Calculated properties

Compound & Space group & Case & Functional & Remark & Isotropic part of the zinc-67 hyperfine coupling [MHz] & Zn-67 anisotropic HFCC A$_{dip}$ (A∥ = A$_{iso}$ + 2A_dip) [MHz] \\
\hline
wurtzite ZnO & P6$_3$mc & (Ag$_{\mathrm{Zn}}$–Li$_{\mathrm{Zn}}$) defect complex, charge -1, spin 1/2, about Cs symmetry, nucleus: Zn with 4 O at 1.94 to 1.99 Å, 3.0 Å from the atom with the most spin, mean of 2 alike & PBEsol on HSE06 geometries & the isotropic part lacks core polarization & -3.91 & -1.00 \\